Computed values

With r2SCAN, we obtain for CsFe$_{2}$(PO$_{4}$)$_{2}$ in I$\bar{4}$2m a volumetric mass density of 2.80 g/cm^3, a ΔE vs. competing phases of 29 meV/atom and an atomisation energy per atom of 5.18 eV per atom. Calculations on strontium zincate in Pnma with r2SCAN yield a volumetric mass density of 5.59 g/cm^3, a ΔE vs. competing phases of -13 meV/atom and an atomisation energy per atom of 4.56 eV per atom. With optB86b-vdW, we obtain for silver hexaselenohypodiphosphate in R$\bar{3}$ a volumetric mass density of 6.02 g/cm^3. Calculations on Ca$_{2}$IrH$_{5}$ in P4/nmm with r2SCAN yield a volumetric mass density of 4.90 g/cm^3, a ΔE vs. competing phases of -58 meV/atom and an atomisation energy per atom of 3.59 eV per atom. As measured, Ca2IrH5 (fluorite-type metal lattice, Fm-3m) has a density of 4.8 g/cm³. Calculations on LiSmSe2 in I41/amd with r2SCAN yield a volumetric mass density of 5.32 g/cm^3 and a ΔE vs. competing phases of 12 meV/atom. With PBE, we obtain for rhodium monoarsenide in Pnma a volumetric mass density of 9.27 g/cm^3, a ΔE vs. competing phases of 6 meV/atom, an atomisation energy per atom of 4.82 eV per atom and a Fermi-level density of states of 0.51 per eV per atom. In experiments on it, the density is 9.72 g/cm³ (cherepanovite). With PBE, we obtain for HfNb$_{3}$C$_{2}$Te$_{4}$ in P$\bar{3}$m1 a volumetric mass density of 7.65 g/cm^3, a ΔE vs. competing phases of 53 meV/atom, an atomisation energy per atom of 5.85 eV per atom and a Fermi-level density of states of 0.62 per eV per atom. Calculations on CeW4O13 in I4/mmm with r2SCAN yield a volumetric mass density of 7.15 g/cm^3, a ΔE vs. competing phases of 133 meV/atom, an atomisation energy per atom of 6.46 eV per atom and a Fermi-level density of states of 0.13 per eV per atom. Calculations on BaPdAl$_{2}$Sn in P4/nmm with r2SCAN+rVV10 yield a volumetric mass density of 5.83 g/cm^3, a ΔE vs. competing phases of 223 meV/atom, an atomisation energy per atom of 4.05 eV per atom and a Fermi-level density of states of 0.43 per eV per atom. With r2SCAN+rVV10, we obtain for Cs4HgF4 in I4/mmm a volumetric mass density of 5.28 g/cm^3, a ΔE vs. competing phases of 67 meV/atom and an atomisation energy per atom of 3.35 eV per atom. Calculations on KLaS2 in R-3m with r2SCAN+rVV10 yield a volumetric mass density of 3.51 g/cm^3, a ΔE vs. competing phases of -108 meV/atom and an atomisation energy per atom of 5.03 eV per atom. Calculations on Sc2ZrCl4 in P21/m with r2SCAN yield a volumetric mass density of 3.06 g/cm^3 and an atomisation energy per atom of 4.59 eV per atom.